First-principles data

Task: estimate the HSE06 result for a copper atom occupying a gallium lattice site in hexagonal gallium nitride (charge -1, spin 1/2, about Cs symmetry, nucleus: Ga with 4 N at 1.92 to 1.96 Å, 3.17 Å from the atom with the most spin, mean of 3 alike) (remark: the isotropic part lacks core polarization).
Answer: principal ⁶⁹Ga hyperfine value (smallest in size) 12.8 MHz, principal ⁶⁹Ga hyperfine value (middle in size) 13.6 MHz and principal ⁶⁹Ga hyperfine value (largest in size) 19.5 MHz

Task: estimate the HSE06 result for N on O's site in β-Ga2O3 in C2/m (charge +2, spin 1/2, on the O site with 3 Ga at a mean 1.91 Å, about C1 symmetry, nucleus: Ga with 4 O at 1.79 to 1.96 Å, 2.8 Å from the atom with the most spin) (remark: the isotropic part lacks core polarization).
Answer: principal ⁶⁹Ga hyperfine value (smallest in size) -12.1 MHz, principal ⁶⁹Ga hyperfine value (middle in size) -14.3 MHz and principal ⁶⁹Ga hyperfine value (largest in size) -15.9 MHz